Calculations on ErYAl (Pnma) with r2SCAN, from the Fermi surface yield a mean plasma frequency of 2.51 eV.
With r2SCAN, from the Fermi surface, we obtain for L12 Ni3Si a mean plasma frequency of 1.96 eV.